{"compound": "SnO₂ in the amorphous state", "system": "one N2 molecule, at one cell's bottleneck, in a ring of 5 Sn and 5 O atoms, centred 1.64 Å from the nearest atom of the undisturbed glass, closest contact N to O 2.26 Å", "method": "r2SCAN+rVV10", "remark": "a learned potential made the glass; bonds of the glass change; for the intact gas, which may also react with the glass", "site-to-site jump distance across the barrier [angstrom]": 5.4, "largest net atomic displacement in the glass network on barrier crossing [angstrom]": 1.4, "energy barrier for that single jump from its higher-energy side at coarser settings [eV]": 0.63, "E_m of that single hop from its lower-energy site (coarser settings) [eV]": 3.04}
{"compound": "amorphous Y2O3", "system": "one triplet O2 molecule, at one cell's bottleneck, in a ring of 4 Y and 4 O atoms, centred 1.74 Å from the nearest atom of the undisturbed glass, closest contact O to O 2.08 Å", "method": "r2SCAN+rVV10", "remark": "a learned potential made the glass; the search can miss sites where the gas takes an electron or reacts; for the intact gas, which may also react with the glass; the gas is partly an ion, which semilocal DFT favours; some of the gas's spin passes to the glass; the barrier is only a lower bound for its path", "site-to-site jump distance across the barrier [angstrom]": 1.9, "largest net atomic displacement in the glass network on barrier crossing [angstrom]": 0.3, "energy barrier for that single jump from its higher-energy side at coarser settings [eV]": 0.09, "E_m of that single hop from its lower-energy site (coarser settings) [eV]": 0.64}
{"compound": "Al₂O₃ in the amorphous state", "system": "one triplet O2 molecule, single-cell bottleneck, center-to-nearest-atom distance 1.27 Å in the pristine glass, closest gas–glass approach 2.14 Å between O and O", "method": "r2SCAN+rVV10", "remark": "a learned potential made the glass; bonds of the glass change; the search can miss sites where the gas takes an electron or reacts; for the intact gas, which may also react with the glass; the gas only turns or shifts at the saddle; the gas is partly an ion, which semilocal DFT favours; the barrier is only a lower bound for its path; a lower path may be missing", "site-to-site jump distance across the barrier [angstrom]": 0.4, "largest net atomic displacement in the glass network on barrier crossing [angstrom]": 1.2, "energy barrier for that single jump from its higher-energy side at coarser settings [eV]": 0.20, "E_m of that single hop from its lower-energy site (coarser settings) [eV]": 0.40}
{"compound": "TiSi₂O₆ in the amorphous state", "system": "one Cl2 molecule, at one cell's bottleneck, in a ring of 4 Ti, 5 Si and 9 O atoms, centred 1.96 Å from the nearest atom of the undisturbed glass, closest contact Cl to O 2.65 Å", "method": "r2SCAN+rVV10", "remark": "a learned potential made the glass; for the intact gas, which may also react with the glass", "site-to-site jump distance across the barrier [angstrom]": 3.7, "largest net atomic displacement in the glass network on barrier crossing [angstrom]": 0.6, "energy barrier for that single jump from its higher-energy side at coarser settings [eV]": 0.26, "E_m of that single hop from its lower-energy site (coarser settings) [eV]": 1.98}